First-principles data

A Se-for-C substitution (SeC) (site 1 of 7) in 21R-SiC (with 3.57% selenium) was studied in r²SCAN, where its a equals 3.103 angstrom, its unit-cell edge length c equals 53.43 angstrom, its mean distance between the dopant and its 4 nearest neighbours equals 2.316 angstrom and its atomic volume change ΔΩ/Ω_0 equals 2.664 %. Within r²SCAN, Al2Ag2La (space group #129) is found to have an a of 4.447 angstrom and a unit-cell edge length c of 10.80 angstrom. Within r²SCAN, an I-for-Te substitution (ITe) (site 3 of 4) in Zn3Hg2SeTe4 (space group #8) (1/12 substitution) is found to have an a of 7.702 angstrom, a b of 4.444 angstrom, a unit-cell edge length c of 18.23 angstrom, a mean distance between the dopant and its 4 nearest neighbours of 3.060 angstrom and an atomic volume change ΔΩ/Ω_0 of 2.898 %. Within GGA-PBEsol, an Ir-for-Co substitution (IrCo) (site 2 of 3) in Ni5Co3Ru2 (space group #156) (with 16.7% iridium) is found to have an a of 2.562 angstrom, a unit-cell edge length c of 20.08 angstrom, a mean distance between the dopant and its 12 nearest neighbours of 2.586 angstrom and an atomic volume change ΔΩ/Ω_0 of 2.184 %. Within r²SCAN, SnGaHf4N2 (space group #187) is found to have an a of 3.225 angstrom, a unit-cell edge length c of 14.20 angstrom, a crystal density of 12.09 g/cc, an average nearest-neighbor distance ⟨d_NN⟩ of 2.421 angstrom and a min. internuclear distance of 2.235 angstrom. Within r²SCAN, ordered ScSe0.5S0.5 (space group #160) is found to have an a of 3.685 angstrom, a unit-cell edge length c of 19.40 angstrom, a crystal density of 4.388 g/cc, an average nearest-neighbor distance ⟨d_NN⟩ of 2.609 angstrom and a min. internuclear distance of 2.541 angstrom. Within r²SCAN, Ga4ZnAs4S (space group #160) is found to have an a of 3.978 angstrom and a unit-cell edge length c of 48.59 angstrom. AlAuHf (space group #187) was studied in r²SCAN, where its a equals 4.424 angstrom, its unit-cell edge length c equals 3.165 angstrom, its crystal density equals 12.46 g/cc, its average nearest-neighbor distance ⟨d_NN⟩ equals 2.704 angstrom and its min. internuclear distance equals 2.554 angstrom. Within r2SCAN+D3(BJ), a Cr-for-Mo substitution (CrMo) (next to 3 S and 3 Se) in MoSSe (space group #156) (1/12 substitution) is found to have an a of 3.228 angstrom, a unit-cell edge length c of 18.92 angstrom, a mean distance between the dopant and its 6 nearest neighbours of 2.387 angstrom and an atomic volume change ΔΩ/Ω_0 of -0.700 %. An As-for-Se substitution (AsSe) (site 1 of 3) in ZnCd7S5Se3 (space group #156) (1/9 substitution) was studied in r²SCAN, where its a equals 4.162 angstrom, its unit-cell edge length c equals 27.57 angstrom, its mean distance between the dopant and its 4 nearest neighbours equals 2.574 angstrom and its atomic volume change ΔΩ/Ω_0 equals -0.186 %. Within r²SCAN, CuPdLaCa (space group #216) is found to have an a of 7.187 angstrom. CdCs3Cl5 (space group #140) was studied in r²SCAN, where its a equals 9.202 angstrom and its unit-cell edge length c equals 15.35 angstrom. Within GGA-PBEsol, Al substituting for Fe in Sr2FeGa3 (space group P63/mmc) (1 in 6) (remark: not the ground state) is found to have an a of 5.880 angstrom, a unit-cell edge length c of 8.511 angstrom, a mean distance between the dopant and its 6 nearest neighbours of 2.744 angstrom and an atomic volume change ΔΩ/Ω_0 of 0.814 %. Mo3WTaN5 (space group #156) was studied in GGA-PBEsol, where its a equals 2.867 angstrom and its unit-cell edge length c equals 14.19 angstrom. A Re-for-Pt substitution (RePt) in PtTe2 (space group #164) (1/9 substitution) was studied in GGA-PBEsol, where its a equals 4.032 angstrom, its unit-cell edge length c equals 5.179 angstrom, its mean distance between the dopant and its 6 nearest neighbours equals 2.641 angstrom and its atomic volume change ΔΩ/Ω_0 equals -0.081 %. NiFeB (space group #51) was studied in r²SCAN, where its a equals 9.610 angstrom, its b equals 3.007 angstrom and its unit-cell edge length c equals 5.625 angstrom.